First-principles data

- Li2PbF6 (R3), Mn substituting for Li (site 1 of 2), 1 in 8: HSE06 hybrid DFT (remark: doubtful: the moment doesn't fit the electron count, so bands are partly filled on this k-mesh) calculated widest band gap in the vicinity of the Fermi level 4.086 eV, calculated E_LUMO − E_HOMO 0.000 eV, net μ_spin per cell 4.25 μB, maximum atom-resolved spin moment 4.115 μB